{"compound": "bare (110)-oriented NiAl surface", "system": "ordered monolayer of the phosphonic acid C4H11O3P (R-PO(OH)2 → RPO3* + H2, R = butyl), 4.33 × 10¹⁴ molecules/cm², 1 per cell", "method": "rev-vdW-DF2", "remark": "this kind of calculation missed its lab check; such tilts were far too large", "angle between the chain axis and the surface normal [°]": 44}
{"compound": "amorphous InGaO_x (In/Ga = 1/5)", "system": "O atom (bonded to 1 In and 2 Ga at 1.86 to 2.08 Å), sample 6, generated by quenching, no defect introduced", "method": "HSE06 on r2SCAN geometries", "remark": "such values missed their lab check; a learned potential made the glass", "¹⁷O quadrupolar coupling constant C_Q [MHz]": 5.32}